First-principles data

* InGaZnO4 in a low-density amorphous state at 4.75 g/cm³, O atom (bonded to 2 In and 2 Zn; 3.69 Å from the defect) at an O vacancy with one H 4.3 Å away (charge +1; as H on metal; the missing O was bonded to 2 In and 1 Ga; the metals nearest to the vacant site are Ga at 1.9 Å, In at 2.4 Å, In at 2.9 Å, Zn at 3.3 Å and Zn at 4.0 Å): r²SCAN (remark: not checked against measurements; a learned potential made the glass; without the cell's charged background, about 0.2 eV higher per unit of positive charge; with the core hole its sign may differ) initial-state O 1s core-level binding energy shift relative to the O average in the defect-free film 0.39 eV, ΔE_B(O 1s, initial state) with respect to the same site in the defect-free cell 0.12 eV
* amorphous oxide of In and Zn in the atomic ratio 1:1, O atom (bonded to 1 In and 3 Zn; 3.35 Å from the defect) at an O vacancy (charge 0; the missing O was bonded to 1 In and 2 Zn; nearest metals Zn at 1.7 Å, In at 1.8 Å, Zn at 2.3 Å, Zn at 3.4 Å and Zn at 3.5 Å): r²SCAN (remark: not checked against measurements; a learned potential made the glass; the structure isn't a minimum in HSE06; with the core hole its sign may differ) initial-state O 1s core-level binding energy shift relative to the O average in the defect-free film -0.09 eV, ΔE_B(O 1s, initial state) with respect to the same site in the defect-free cell -0.09 eV
* amorphous oxide of In and Ga in the atomic ratio 2:1, O atom (bonded to 2 In and 1 Ga; to 3 In and 1 Ga without the defect; 2.98 Å from the defect) at interstitial H (charge -1; as a hydroxyl; nearest metals In at 2.8 Å, In at 2.8 Å, In at 3.0 Å, In at 3.0 Å and In at 3.2 Å): r²SCAN (remark: not checked against measurements; a learned potential made the glass; metals trap two of the electrons, and in HSE06 such forms are almost never as stable as charge +1; includes a lasting rearrangement of the glass; without the cell's charged background, about 0.2 eV higher per unit of positive charge; with the core hole its sign may differ) initial-state O 1s core-level binding energy shift relative to the O average in the defect-free film -0.19 eV, ΔE_B(O 1s, initial state) with respect to the same site in the defect-free cell -0.78 eV
* amorphous oxide of Ga and Zn in the atomic ratio 1:5, O atom (bonded to 4 Zn; 2.49 Å from the defect) at an O vacancy holding one H (charge +1; as H on metal; the missing O was bonded to 1 Ga and 2 Zn; nearest metals Zn at 1.7 Å, Zn at 1.8 Å, Ga at 2.9 Å, Zn at 3.0 Å and Zn at 3.5 Å): r²SCAN (remark: not checked against measurements; a learned potential made the glass; without the cell's charged background, about 0.2 eV higher per unit of positive charge; with the core hole its sign may differ) initial-state O 1s core-level binding energy shift relative to the O average in the defect-free film -0.30 eV, ΔE_B(O 1s, initial state) with respect to the same site in the defect-free cell 0.16 eV
* In-Ga-Zn oxide (amorphous, 2:1:3 metal atomic ratio), O atom (bonded to 2 In and 2 Zn; 4.00 Å from the defect) at interstitial H (charge +1; as a hydroxyl; nearest metals In at 2.5 Å, In at 2.7 Å, In at 2.8 Å, Zn at 2.9 Å and Zn at 3.1 Å): r²SCAN (remark: not checked against measurements; a learned potential made the glass; without the cell's charged background, about 0.2 eV higher per unit of positive charge; with the core hole its sign may differ) initial-state O 1s core-level binding energy shift relative to the O average in the defect-free film 0.18 eV, ΔE_B(O 1s, initial state) with respect to the same site in the defect-free cell 0.18 eV
* amorphous In-Zn oxide (In:Zn = 1:2), O atom (of a hydroxyl; neighbours Zn at 2.00 Å (which has 5 O), In at 2.15 Å (5 O); H at 0.987 Å; 0.99 Å from the defect) at an O vacancy holding two H (charge +2; as one H on metal and a hydroxyl; the missing O was bonded to 2 In and 1 Zn; nearest metals Zn at 1.9 Å, In at 2.0 Å, In at 2.0 Å, In at 3.2 Å and Zn at 3.9 Å): r²SCAN (remark: not checked against measurements; a learned potential made the glass; without the cell's charged background, about 0.2 eV higher per unit of positive charge; with the core hole its sign may differ) initial-state O 1s core-level binding energy shift relative to the O average in the defect-free film 0.16 eV, ΔE_B(O 1s, initial state) with respect to the same site in the defect-free cell 0.29 eV
* In-Ga-Zn oxide (amorphous, 1:3:2 metal atomic ratio), O atom (bonded to 2 In and 1 Ga; 2.67 Å from the defect) at an O vacancy (charge +2; the missing O was bonded to 2 In and 1 Ga; nearest metals In at 2.2 Å, Ga at 2.8 Å, In at 3.0 Å, Zn at 3.2 Å and Ga at 3.3 Å): r²SCAN (remark: not checked against measurements; a learned potential made the glass; without the cell's charged background, about 0.2 eV higher per unit of positive charge; with the core hole its sign may differ) initial-state O 1s core-level binding energy shift relative to the O average in the defect-free film -0.23 eV, ΔE_B(O 1s, initial state) with respect to the same site in the defect-free cell 0.35 eV
* amorphous oxide of In and Zn in the atomic ratio 2:1, O atom (bonded to 3 In and 1 Zn; 3.87 Å from the defect) at an O vacancy holding one H (charge -1; as H on metal; the missing O was bonded to 4 In; nearest metals In at 2.0 Å, In at 2.2 Å, In at 2.3 Å, In at 2.6 Å and Zn at 3.5 Å): r²SCAN (remark: not checked against measurements; a learned potential made the glass; it may ionize in a larger cell; metals trap two of the electrons, and in HSE06 such forms are almost never as stable as charge +1; without the cell's charged background, about 0.2 eV higher per unit of positive charge; with the core hole its sign may differ) initial-state O 1s core-level binding energy shift relative to the O average in the defect-free film -0.48 eV, ΔE_B(O 1s, initial state) with respect to the same site in the defect-free cell 0.02 eV
* amorphous oxide of In and Zn in the atomic ratio 1:5, O atom (bonded to 4 Zn; 3.84 Å from the defect) at interstitial H (charge -1; as a hydroxyl; nearest metals Zn at 2.5 Å, Zn at 2.5 Å, Zn at 2.6 Å, Zn at 2.7 Å and In at 2.9 Å): r²SCAN (remark: not checked against measurements; a learned potential made the glass; it may ionize in a larger cell; metals trap two of the electrons, and in HSE06 such forms are almost never as stable as charge +1; includes a lasting rearrangement of the glass; without the cell's charged background, about 0.2 eV higher per unit of positive charge; with the core hole its sign may differ) initial-state O 1s core-level binding energy shift relative to the O average in the defect-free film 0.50 eV, ΔE_B(O 1s, initial state) with respect to the same site in the defect-free cell 0.42 eV
* In-Ga-Zn oxide (amorphous, 3:2:1 metal atomic ratio), O atom (bonded to 2 In and 1 Ga; 3.05 Å from the defect) at an O vacancy (charge +2; the missing O was bonded to 1 In and 2 Ga; nearest metals In at 2.3 Å, Ga at 2.3 Å, Ga at 2.4 Å, In at 2.9 Å and In at 3.4 Å): r²SCAN (remark: not checked against measurements; a learned potential made the glass; includes a lasting rearrangement of the glass; without the cell's charged background, about 0.2 eV higher per unit of positive charge; with the core hole its sign may differ) initial-state O 1s core-level binding energy shift relative to the O average in the defect-free film 0.28 eV, ΔE_B(O 1s, initial state) with respect to the same site in the defect-free cell 0.16 eV
* amorphous In2O3, O atom (bonded to 4 In; 3.07 Å from the defect) at an O vacancy (charge +2; the missing O was bonded to 4 In; nearest metals In at 2.1 Å, In at 2.1 Å, In at 2.6 Å, In at 3.0 Å and In at 3.5 Å): r²SCAN (remark: not checked against measurements; a learned potential made the glass; without the cell's charged background, about 0.2 eV higher per unit of positive charge; with the core hole its sign may differ) initial-state O 1s core-level binding energy shift relative to the O average in the defect-free film -0.14 eV, ΔE_B(O 1s, initial state) with respect to the same site in the defect-free cell 0.04 eV
* amorphous oxide of In and Ga in the atomic ratio 3:1, O atom (bonded to 3 In and 1 Ga; 2.97 Å from the defect) at an O vacancy (charge 0; the missing O was bonded to 2 In and 1 Ga; nearest metals In at 1.9 Å, In at 2.1 Å, Ga at 2.1 Å, In at 3.4 Å and In at 3.5 Å): r²SCAN (remark: not checked against measurements; a learned potential made the glass; it may ionize in a larger cell; with the core hole its sign may differ) initial-state O 1s core-level binding energy shift relative to the O average in the defect-free film 0.31 eV, ΔE_B(O 1s, initial state) with respect to the same site in the defect-free cell 0.27 eV
* amorphous oxide of Ga and Zn in the atomic ratio 1:1, O atom (neighbours Ga at 1.89 Å (which has 4 O), Ga at 1.89 Å (4 O), Zn at 2.09 Å (5 O), Zn at 2.16 Å (4 O)), pristine structure from quench run 5: r²SCAN (remark: not checked against measurements; a learned potential made the glass) initial-state O 1s core-level binding energy shift relative to the O average in the defect-free film 0.54 eV
* amorphous oxide of In and Ga in the atomic ratio 1:1, O atom (bonded to 3 In; 3.44 Å from the defect) at an O vacancy (charge 0; the missing O was bonded to 1 In and 2 Ga; nearest metals In at 1.3 Å, Ga at 1.6 Å, In at 3.5 Å, Ga at 3.5 Å and Ga at 3.5 Å): r²SCAN (remark: not checked against measurements; a learned potential made the glass; includes a lasting rearrangement of the glass; with the core hole its sign may differ) initial-state O 1s core-level binding energy shift relative to the O average in the defect-free film -0.18 eV, ΔE_B(O 1s, initial state) with respect to the same site in the defect-free cell -0.11 eV
* amorphous In-Ga-Zn oxide (In:Ga:Zn = 1:1:4), O atom (neighbours Ga at 1.89 Å (which has 4 O), Zn at 1.97 Å (4 O), Zn at 2.06 Å (4 O), Zn at 2.08 Å (3 O); 2.61 Å from the defect) at an O vacancy holding one H (charge -1; as H on metal; the missing O was bonded to 2 Ga and 2 Zn; nearest metals Zn at 1.3 Å, Ga at 1.9 Å, Ga at 2.4 Å, Zn at 2.5 Å and Zn at 2.9 Å): r²SCAN (remark: not checked against measurements; a learned potential made the glass; metals trap two of the electrons, and in HSE06 such forms are almost never as stable as charge +1; without the cell's charged background, about 0.2 eV higher per unit of positive charge; with the core hole its sign may differ) initial-state O 1s core-level binding energy shift relative to the O average in the defect-free film 0.74 eV, ΔE_B(O 1s, initial state) with respect to the same site in the defect-free cell 0.76 eV
* In-Ga-Zn oxide (amorphous, 5:1:3 metal atomic ratio), O atom (of a hydroxyl; neighbours In at 2.19 Å (which has 6 O), In at 2.32 Å (5 O), In at 2.41 Å (6 O); H at 0.985 Å; 0.98 Å from the defect) at two interstitial H from a split H2 (charge 0; as one H on metal and a hydroxyl; the metals nearest to either H are Zn at 1.7 Å, Zn at 2.0 Å, In at 2.5 Å, In at 2.6 Å and In at 2.6 Å): r²SCAN (remark: not checked against measurements; a learned potential made the glass; with the core hole its sign may differ) initial-state O 1s core-level binding energy shift relative to the O average in the defect-free film 0.97 eV, ΔE_B(O 1s, initial state) with respect to the same site in the defect-free cell 1.05 eV
* In-Ga-Zn oxide (amorphous, 5:1:6 metal atomic ratio), O atom (bonded to 4 Zn; 3.19 Å from the defect) at an O vacancy holding one H (charge -1; as H on metal; the missing O was bonded to 2 In and 2 Zn; nearest metals Zn at 2.0 Å, In at 2.0 Å, Zn at 2.2 Å, In at 2.4 Å and Zn at 3.1 Å): r²SCAN (remark: not checked against measurements; a learned potential made the glass; it may ionize in a larger cell; metals trap two of the electrons, and in HSE06 such forms are almost never as stable as charge +1; without the cell's charged background, about 0.2 eV higher per unit of positive charge; with the core hole its sign may differ) initial-state O 1s core-level binding energy shift relative to the O average in the defect-free film -0.16 eV, ΔE_B(O 1s, initial state) with respect to the same site in the defect-free cell -0.11 eV
* amorphous oxide of Ga and Zn in the atomic ratio 2:1, O atom (bonded to 3 Ga and 1 Zn; 2.62 Å from the defect) (the higher in shift of 2 such) at an O vacancy holding two H (charge 0; as two H on metals; the missing O was bonded to 2 Ga and 1 Zn; nearest metals Ga at 1.7 Å, Ga at 1.9 Å, Zn at 2.0 Å, Zn at 3.0 Å and Ga at 3.1 Å): r²SCAN (remark: not checked against measurements; a learned potential made the glass; with the core hole its sign may differ) initial-state O 1s core-level binding energy shift relative to the O average in the defect-free film 0.34 eV, ΔE_B(O 1s, initial state) with respect to the same site in the defect-free cell 0.09 eV
* amorphous oxide of In and Zn in the atomic ratio 5:1, O atom (bonded to 4 In; 3.00 Å from the defect) at an O vacancy holding one H (charge -1; as H on metal; the missing O was bonded to 3 In; nearest metals In at 1.9 Å, In at 2.0 Å, In at 3.4 Å, In at 3.5 Å and Zn at 3.5 Å): r²SCAN (remark: not checked against measurements; a learned potential made the glass; it may ionize in a larger cell; metals trap two of the electrons, and in HSE06 such forms are almost never as stable as charge +1; without the cell's charged background, about 0.2 eV higher per unit of positive charge; with the core hole its sign may differ) initial-state O 1s core-level binding energy shift relative to the O average in the defect-free film 0.06 eV, ΔE_B(O 1s, initial state) with respect to the same site in the defect-free cell 0.08 eV
* amorphous In-Ga oxide (In:Ga = 1:2), O atom (bonded to 1 In and 2 Ga; 3.06 Å from the defect) at an O vacancy holding one H (charge +1; as H on metal; the missing O was bonded to 2 In and 1 Ga; nearest metals Ga at 1.9 Å, In at 2.7 Å, Ga at 3.0 Å, Ga at 3.2 Å and In at 3.2 Å): r²SCAN (remark: not checked against measurements; a learned potential made the glass; without the cell's charged background, about 0.2 eV higher per unit of positive charge; with the core hole its sign may differ) initial-state O 1s core-level binding energy shift relative to the O average in the defect-free film -0.45 eV, ΔE_B(O 1s, initial state) with respect to the same site in the defect-free cell -0.06 eV
* In-Ga-Zn oxide (amorphous, 10:1:1 metal atomic ratio), O atom (bonded to 3 In; 2.13 Å from the defect) at interstitial H (charge +1; as a hydroxyl; nearest metals In at 2.5 Å, In at 2.6 Å, In at 2.6 Å, In at 2.8 Å and In at 3.1 Å): r²SCAN (remark: not checked against measurements; a learned potential made the glass; includes a lasting rearrangement of the glass; without the cell's charged background, about 0.2 eV higher per unit of positive charge; with the core hole its sign may differ) initial-state O 1s core-level binding energy shift relative to the O average in the defect-free film -0.14 eV, ΔE_B(O 1s, initial state) with respect to the same site in the defect-free cell 0.13 eV
* In-Ga-Zn oxide (amorphous, 2:3:1 metal atomic ratio), O atom (bonded to 1 In and 2 Ga; 2.96 Å from the defect) at an O vacancy holding two H (charge +2; as one H on metal and a hydroxyl; the missing O was bonded to 1 In and 2 Ga; nearest metals Ga at 1.9 Å, In at 1.9 Å, Ga at 3.1 Å, Ga at 3.2 Å and Ga at 3.6 Å): r²SCAN (remark: not checked against measurements; a learned potential made the glass; includes a lasting rearrangement of the glass; without the cell's charged background, about 0.2 eV higher per unit of positive charge; with the core hole its sign may differ) initial-state O 1s core-level binding energy shift relative to the O average in the defect-free film 0.13 eV, ΔE_B(O 1s, initial state) with respect to the same site in the defect-free cell -0.15 eV
* In-Ga-Zn oxide (amorphous, 4:1:1 metal atomic ratio), O atom (bonded to 3 In and 1 Ga; 3.97 Å from the defect) at an O vacancy (charge +2; the missing O was bonded to 4 In; nearest metals In at 2.0 Å, In at 2.3 Å, In at 2.5 Å, In at 2.6 Å and In at 3.1 Å): r²SCAN (remark: not checked against measurements; a learned potential made the glass; includes a lasting rearrangement of the glass; without the cell's charged background, about 0.2 eV higher per unit of positive charge; with the core hole its sign may differ) initial-state O 1s core-level binding energy shift relative to the O average in the defect-free film 0.49 eV, ΔE_B(O 1s, initial state) with respect to the same site in the defect-free cell 0.48 eV
* amorphous oxide of In and Zn in the atomic ratio 1:3, O atom (bonded to 4 Zn; 3.24 Å from the defect) at an O vacancy with one H 2.2 Å away (charge -1; as H on metal; the missing O was bonded to 1 In and 3 Zn; the metals nearest to the vacant site are Zn at 1.6 Å, In at 1.9 Å, Zn at 2.1 Å, Zn at 2.2 Å and Zn at 3.2 Å): r²SCAN (remark: not checked against measurements; a learned potential made the glass; the structure isn't a minimum in HSE06; it may ionize in a larger cell; metals trap two of the electrons, and in HSE06 such forms are almost never as stable as charge +1; without the cell's charged background, about 0.2 eV higher per unit of positive charge; with the core hole its sign may differ) initial-state O 1s core-level binding energy shift relative to the O average in the defect-free film -0.03 eV, ΔE_B(O 1s, initial state) with respect to the same site in the defect-free cell 0.05 eV